Computed values

BTO (BaTiO₃) (space group P4mm), (001)-oriented surface, tetragonal perovskite structure, 16.5 Å slab, relaxed in the 1×1 cell, cut between atomic planes 1.97 Å apart, with O outermost on one side and Ba on the other | DFT (r2SCAN) (remark: in r2SCAN the structure is unstable, or nearly so, even before it's strained; may depend on the slab's thickness) | E_vac − EF (on the side cut with O outermost) 6.31 eV | E_vac − EF (on the side cut with Ba outermost) 1.48 eV
shorted capacitor of wurtzite Al0.67Sc0.33N (0001) on Ti-ended TiN(111) and under W(110), 8 cation planes thick, ordered alloy with zigzag chains of the rarer cation, rock-salt TiN and bcc W strained to fit the film, abrupt single-domain model, polarized toward the top interface | HSE06 band edges on the r2SCAN+rVV10 line-up (remark: this method missed its lab check; the bottom electrode is strained by up to 5.6%) | conduction-band offset from the electrode Fermi level (P away from the interface) 1.03 eV | electron barrier Φe at the interface with positive bound polarization charge 1.85 eV | Φp (P pointing away from the interface) 3.26 eV | Schottky barrier for holes ΦBp (P toward the contact) 2.44 eV
4H-silicon carbide, substitutional Ti on the Si site complexed with the N interstitial, 4H polytype, charge 0, Cs symmetry, local vibrational mode: the highest of 2, mainly a stretch of C-N | RPBE at r2SCAN's lattice | harmonic vibrational frequency 1385 cm⁻¹
a-InGaO (In:Ga = 1:2), O atom (bonded to 1 In and 2 Ga at 1.83 to 2.16 Å), defect-free, melt-quenched sample 7 | DFT (r2SCAN) (remark: such values missed their lab check; a learned potential made the glass) | C_Q(¹⁷O) 4.17 MHz | asymmetry ηQ of the quadrupole coupling tensor 0.25
β-gallium(III) oxide (space group C2/m), substitutional Fe on the Ga site complexed with substitutional Ge on the Ga site, charge 0, spin 2, on the Ga site with 4 O at a mean 1.84 Å and the Ga site with 6 O at a mean 2.00 Å, about C1 symmetry, nucleus: O with 2 Ga at 1.81 Å and 1 Fe at 2.00 Å, 2.0 Å from the atom with the most spin | r2SCAN on HSE06 geometries | ¹⁷O quadrupolar coupling constant CQ 5.73 MHz | atomic spin population (Voronoi partitioning) 0.072 electrons
cadmium-doped 4H-SiC (P6_3mc) with [Cd_C] = 7.6×10²⁰ cm⁻³ (1.56% of that sublattice), ordered neutral h-site dopants, 4 Si neighbors, undoped-host lattice (r2SCAN), site sym. 3m, w/o SOC | HSE06 on r2SCAN geometries (remark: not checked against measurements; other states lie between the host-like edges) | theoretical change in Eg with doping (host-like valence edge to host-like conduction edge) 0.157 eV | theoretical energy gap between the highest occupied and lowest unoccupied bands of the doped cell on the k-point mesh 0.683 eV
BP (space group F-43m) doped with Ge to 2.7×10²¹ cm⁻³ (6.25% substitution of B), periodic neutral impurities, r2SCAN lattice of the undoped host, spin-orbit coupling neglected | TASK on r2SCAN geometries (remark: the same calculation in HSE06 missed its lab check) | m*e,opt 0.411 m_0 | ħω_p 3.00 eV
α-cristobalite SiO2(101) with 4.9 single silanols per nm², reaction O-SiHMe(OEt)* + O3 → O-SiMe(OEt)(OOOH)* (oxidant's insertion; following O-H* + SiHMe(OEt)2 → O-SiHMe(OEt)* + EtOH; the grafted Si is bonded to one O of the surface), 1.63 nm² cell | transition-state theory on HSE06-D3(BJ)//r2SCAN+rVV10 (remark: not checked against measurements; one determinant describes ozone poorly) | log10(k/s⁻¹) from the adsorbed state at 300 °C 9.0
heavily doped InGaZnO₄ (R3m) in which 3.1×10²¹ tin atoms per cm³ replace 25% of the zinc atoms, Ga/Zn layer-ordered crystal, periodic neutral dopants on Cs sites, pristine r2SCAN cell, no SOC | LAK on r2SCAN geometries (remark: not checked against measurements) | theoretical bandgap of the undoped material 1.981 eV
rhombohedral LAO, substitutional F on the O site complexed with a missing Al atom, charge -2, atom: Al with 5 O at 1.83 to 1.90 Å and 1 F at 1.87 Å, 1.9 Å from the defect | DFT (r2SCAN) | QTAIM atomic charge of Al in the ground state 2.51 e | defect-induced change in the Bader charge on aluminum -0.01 e
isolated slab with 6 metal-atom layers built from bulk P21/c ZrO₂ in the (1̄11) orientation, with 2 H2O taken up on each face, doped with 1 Ti for Zr per 44 Å² cell, dopants in the middle layers | one-shot HSE06 on r2SCAN+rVV10 orbitals and geometries (remark: not checked against measurements; sensitive to the arrangement of H; the k-mesh can miss a band edge) | ionization energy of the surface with the higher vacuum level 7.34 eV | ionisation potential referenced to the lower of the two faces' vacuum levels 7.27 eV | EA (higher-vacuum-level surface) 2.22 eV | electron affinity (E_vac − EC), lower-E_vac surface 2.15 eV | theoretical band gap (counting any surface states) 5.12 eV
monoclinic zirconium dioxide, substitutional Sr on the Zr site, total magnetization (μB): 2 for q = +2, 1 for q = +1, metastable minimum for q = +1 | DD-r2SCAN (remark: the same atoms are lower as another defect; such values missed their lab check) | ħω_eff, charge state q = +2, along the +2/+1 configuration coordinate 34 meV | relaxation energy in charge state +1, from the equilibrium geometry of charge state +2 1.42 eV | Huang-Rhys parameter for charge state +1, from the relaxed geometry of charge state +2 35 | ħω_eff, charge state q = +1, along the +2/+1 configuration coordinate 36 meV | luminescence band width at 0 K for capture of an electron by the defect with charge +2 0.60 eV
Pca2_1 HfO₂:Sr with 3.12% Sr on the cation sublattice and 1.56% compensating plus 3.12% uncompensated V_O on the O sublattice, cell and ions relaxed to zero stress, single Hf₃₁SrO₆₁ SQS cell | DFT-PBEsol (remark: not checked against measurements) | VRH bulk modulus 202 GPa | GH 101 GPa
single Zr atom adsorbed on a suspended 2H-MoSe₂ monolayer | hybrid DFT (HSE06) (remark: such values missed their lab check) | trap level Et − Ev (2+/+) 0.34 eV | trap depth Ec − Et (2+/+) 1.64 eV | ε(+2/+1) vs. vacuum -5.38 eV
δ-phase ZnCl₂(100), ligand transfer Cl* + Hacac → acac* + HCl, which hands acac to a top Zn atom (originally bonded to 4 Cl), lateral cell area of 1.82 nm² | r2SCAN+rVV10 | Bader charge of the reacting Zn atom at the transition state 1.26 e | Bader charge of the reacting Cl atom at the transition state -0.48 e | Bader charge of the reacting H atom at the transition state 0.47 e
vanadium disilicide (VSi₂) (space group P6₂22), diffusion of interstitial N, fastest direction, in the (001) plane, at 1 bar N₂, assuming a dilute solution and no compound formation | RPBE + harmonic transition-state theory on rescaled r2SCAN geometries and vibrations (remark: not checked against measurements) | log₁₀[Φ/(atoms m⁻¹ s⁻¹)] at 100 °C -19.3 | log₁₀[Φ/(atoms m⁻¹ s⁻¹)] at 400 °C -2.9 | log₁₀[Φ/(atoms m⁻¹ s⁻¹)] at 800 °C 4.7
amorphous Ga-Zn oxide (Ga:Zn = 5:1), O atom (bonded to 2 Ga and 1 Zn; to 3 Ga and 1 Zn without the defect; 3.19 Å from the defect) at interstitial H (charge +1; as a hydroxyl; nearest metals Ga at 2.4 Å, Ga at 2.4 Å, Ga at 2.6 Å, Zn at 2.7 Å and Zn at 3.1 Å) | LAK on r2SCAN geometries (remark: such values missed their lab check; a learned potential made the glass) | C_Q(¹⁷O) 4.16 MHz
a-GaZnO (Ga:Zn = 1:5), O atom (bonded to 4 Zn at 1.93 to 2.04 Å), defect-free, melt-quenched sample 7 | DFT (r2SCAN) (remark: such values missed their lab check; a learned potential made the glass) | C_Q(¹⁷O) 2.47 MHz | asymmetry ηQ of the quadrupole coupling tensor 0.77
amorphous In-Ga-Zn oxide (In:Ga:Zn = 2:3:1), O atom (bonded to 2 In and 1 Ga; 2.94 Å from the defect) at interstitial H (charge -1; as a hydroxyl; nearest metals Ga at 2.1 Å, Ga at 2.3 Å, In at 2.4 Å, Zn at 2.7 Å and Zn at 3.2 Å) | LAK on r2SCAN geometries (remark: such values missed their lab check; a learned potential made the glass; the structure isn't a minimum in HSE06; metals trap two of the electrons, and in HSE06 such forms are almost never as stable as charge +1) | C_Q(¹⁷O) 4.14 MHz
H-terminated Si(100)-(2×1) with one H per dimer atom, reaction Si-H* + Ni(acac)2 → Si-Ni(acac)* + Hacac (ligand exchange on a hydrogen-ended surface), 1.18 nm² slab cell | HSE06-D3(BJ)//r2SCAN+rVV10 (remark: not checked against measurements; a structure isn't fully relaxed; crowded by its periodic images; its electronic state is in doubt) | activation energy from the adsorbed state 1.42 eV | TS energy vs. separated reactants 0.58 eV | Ea,rev (from adsorbed products) 0.59 eV
wurtzite gallium(III) nitride, substitutional Cd on the Ga site complexed with substitutional S on the N site, charge 0, Cs symmetry, local vibrational mode: the 2nd highest of 3, in a phonon gap | DFT (r2SCAN) | fractional contribution of the defect's sulfur atom to the kinetic energy of the mode 0.75 | fractional contribution to the mode kinetic energy from a Ga neighbour 2.23 Å away from the S of the defect 0.10 | higher of the kinetic energy distribution (KED) fractions for the 2 gallium atoms 2.21 Å from the defect's sulfur 0.07 | kinetic energy fraction of the mode localized on the smaller contributor of the 2 Ga neighbors at 2.21 Å from the defect S 0.03 | polar angle θ of the displacement relative to c (defect S) 25 deg
rock-salt magnesia, substitutional Ga on the Mg site, M_tot = 1 μ_B at q = 0, M_tot = 0 μ_B at q = -1 | DD-r2SCAN (remark: one charge is never the lowest (negative U); such values missed their lab check) | vertical emission energy for radiative electron capture at charge state 0 0.34 eV | E_opt (vertical), electron photoionization to the conduction band from charge -1 3.44 eV | vertical transition energy for radiative hole capture, initial charge state -1 5.18 eV | E_opt (vertical), hole photoionization to the valence band from charge 0 8.28 eV
B on Si's site with added H near the interface of pseudomorphic Si0.75Ge0.25 on Si(001), located in Si₀.₇₅Ge₀.₂₅, interface 1 at a distance of 3.4 Å | DFT (r2SCAN) (remark: one site in one model; shallow levels aren't counted) | defect charge q stable over the whole Si₀.₇₅Ge₀.₂₅ bandgap 0.00 e
In adatom on freestanding pristine 1H-WSe₂ monolayer, biaxially stretched by 6%, saddle-point geometry for through-sheet diffusion | r2SCAN+rVV10 | deformation energy of the sheet 3.57 eV